Within PBE0-D3(BJ)/SMD//B3LYP-D4, the cleavage of the Si–Ge bond by aqueous OH⁻ in the Si(GeH3)(OH)F-GeH3 cluster model of SiGe (with 3 extra explicit water molecules and 1 M etchant, via an associative route) (remark: this method missed its lab check) is found to have a Gibbs free energy of association of the separated reactants into the reactant complex at 25 °C of -20.8 kJ/mol, a first transition-state Gibbs energy referenced to infinitely separated reactants (silicon–oxygen bond formation and 2 hydrogen transfers, 25 °C) of 22.3 kJ/mol, a ΔG of the first intermediate (adduct) vs. separated reactants at 25 °C of -17.3 kJ/mol, a ΔG of TS2 vs. separated reactants (Si–Ge cleavage, 25 °C) of -13.5 kJ/mol, a Gibbs free energy of the second intermediate (bond cleaved, new group on the central atom) relative to the separated reactants at 25 °C of -41.1 kJ/mol and a relative Gibbs energy of the third transition state (hydrogen transfer, 25 °C, separated reactants = 0) of -38.0 kJ/mol.

Within r2SCAN-D4/SMD//B3LYP-D4, the hydrolysis of the Si-H bond of Si(GeH3)3-H (a cluster model of SiGe) by water assisted by NH3 in aqueous solution (with 3 extra explicit water molecules and 1 M etchant, via an associative route) (remark: this method missed its lab check) is found to have a Gibbs free energy of association of the separated reactants into the reactant complex at 25 °C of 30.6 kJ/mol, a ΔG‡(TS1) vs. separated reactants (Si–O formation + H transfer, 25 °C) of 77.7 kJ/mol, a ΔG_IM relative to the sum of the isolated reactants (adduct intermediate, T = 25 °C) of 61.2 kJ/mol, a G(TS2) − G(separated reactants) for the Si–H bond-breaking and H-transfer step at 25 °C of 89.7 kJ/mol and a free energy of the product complex with respect to the isolated reactants at 25 °C of -36.8 kJ/mol.

Within r2SCAN-D4/SMD//B3LYP-D4, the aqueous cleavage of the Si-O bond of Si(OH)2-O in the ring Si(OH)2O(SiH2O)4 (a cluster model of SiO2) by two HF (3 further explicit waters, etchant at 1 mol/L, its parts already together, associative path) (remark: this method missed its lab check) is found to have a Gibbs free energy of association of the separated reactants into the reactant complex at 25 °C of 16.2 kJ/mol, a first transition-state Gibbs energy referenced to infinitely separated reactants (silicon–fluorine bond formation and 2 hydrogen transfers, 25 °C) of 44.2 kJ/mol, a ΔG of the first intermediate (adduct) vs. separated reactants at 25 °C of 29.4 kJ/mol, a Gibbs energy ΔG of transition state 2 (transfer of hydrogen) relative to the infinitely separated reactants at 25 °C of 35.7 kJ/mol, a ΔG(separated reactants → adduct Int2) at 25 °C of 33.0 kJ/mol and a free energy of the product complex with respect to the isolated reactants at 25 °C of 7.3 kJ/mol.

Within ωB97M-V/SMD//B3LYP-D4, the aqueous oxidation of the Si-H bond of Si(OH)-H on an edge of a ten-atom cage cut from silicon and capped with H, as on a (100) face (a cluster model of silicon) by ClO⁻ (3 extra explicit H2O, [etchant] = 1 M, multistep oxidation pathway) (remark: this method missed its lab check) is found to have a Gibbs free energy of association of the separated reactants into the reactant complex at 25 °C of 16.3 kJ/mol, a Gibbs free energy of the first transition state (Si-O bond formation) relative to the separated reactants at 25 °C of 26.0 kJ/mol, a ΔG_IM relative to the sum of the isolated reactants (adduct intermediate, T = 25 °C) of 22.4 kJ/mol, a Gibbs energy of the second transition state relative to the separated reactants, H–O forms, Si–H breaks and O–Cl breaks, 25 °C of 65.4 kJ/mol and a free energy of the product complex with respect to the isolated reactants at 25 °C of -403.8 kJ/mol.

the aqueous cleavage of the Si-O bond of Si(C(CH3)3)(CH3)2-OSiH3 (a cluster model of a silylated oxide or low-k film) by HF with H3O⁺ (direct reaction with 1 M pre-associated etchant without forming an adduct, 3 extra explicit solvent waters) was studied in PBE0-D3(BJ)/SMD//B3LYP-D4 (remark: this method missed its lab check), where its Gibbs free energy of association of the separated reactants into the reactant complex at 25 °C equals 18.6 kJ/mol, its free-energy barrier from the separated reactants at 25 °C for forming Si–F and breaking Si–O with 3 H transfers equals 111.6 kJ/mol and its free energy of the product complex with respect to the isolated reactants at 25 °C equals 10.8 kJ/mol.

Si–C bond cleavage in the SiC or SiCO cluster model Si(OH)3-CH2SiH3 by HF2⁻ in aqueous solution (with 3 extra explicit water molecules and 1 M etchant, via an associative route) was studied in LC-ωPBE-D3(BJ)/SMD//B3LYP-D4 (remark: this method missed its lab check), where its Gibbs free energy of association of the separated reactants into the reactant complex at 25 °C equals 17.4 kJ/mol.

Within r2SCAN-D4/SMD//B3LYP-D4, the splitting of the Si–Cl bond in Si(SiH3)3–Cl (a cluster mimicking Si after halogen-based etching) on reaction with HF under aqueous conditions (1 extra explicit H2O, 1 M etchant, associative mechanism) (remark: this method missed its lab check) is found to have a Gibbs free energy of association of the separated reactants into the reactant complex at 25 °C of 32.5 kJ/mol, a ΔG_IM relative to the sum of the isolated reactants (adduct intermediate, T = 25 °C) of 45.6 kJ/mol and a free energy of the product complex with respect to the isolated reactants at 25 °C of 24.4 kJ/mol.

Within ωB97M-V/C-PCM//B3LYP-D4, the aqueous cleavage of the Si-Ge bond of SiH2(OH)-GeH3 (a cluster model of SiGe) by HF with H3O⁺ (3 further explicit waters, etchant at 1 mol/L, its parts already together, associative path) (remark: this method missed its lab check) is found to have a Gibbs free energy of association of the separated reactants into the reactant complex at 25 °C of 32.5 kJ/mol, a ΔG‡(TS1) vs. separated reactants (Si–F formation + H transfer, 25 °C) of 81.0 kJ/mol, a ΔG_IM relative to the sum of the isolated reactants (adduct intermediate, T = 25 °C) of 82.5 kJ/mol, a ΔG(TS2, Si–Ge cleavage + 2 H transfers) vs. separated reactants at 25 °C of 103.8 kJ/mol and a free energy of the product complex with respect to the isolated reactants at 25 °C of -87.6 kJ/mol.